Simulation summary

When AuBi (space group No. 63) is calculated with DFT-r2SCAN, the resistivity × MFP, worst axis is 11.9 ×10⁻¹⁶ Ω m².

When Sr2Ni4InSn3 (space group P-4m2) is calculated with DFT-r2SCAN, the resistivity × MFP, worst axis is 24.0 ×10⁻¹⁶ Ω m².

We ran DFT-r2SCAN on NpB2C (space group No. 166) and found that its resistivity × MFP, worst axis is 63.9 ×10⁻¹⁶ Ω m².

When KNb4O6 (space group No. 123) is calculated with DFT-r2SCAN, the resistivity × MFP, worst axis is 20.2 ×10⁻¹⁶ Ω m².

We ran DFT-r2SCAN on Sc3Al2Ge4 (space group No. 12) and found that its resistivity × MFP, worst axis is 41.9 ×10⁻¹⁶ Ω m².

When ordered PdGa0.5Al0.5 (space group No. 4) is calculated with DFT-r2SCAN, the resistivity × MFP, worst axis is 18.7 ×10⁻¹⁶ Ω m².

When YMg3Cu (space group No. 65) is calculated with DFT-r2SCAN, the resistivity × MFP, worst axis is 28.6 ×10⁻¹⁶ Ω m².

We ran DFT-r2SCAN on Sr2MgPt4In3 (space group No. 115) and found that its resistivity × MFP, worst axis is 24.4 ×10⁻¹⁶ Ω m².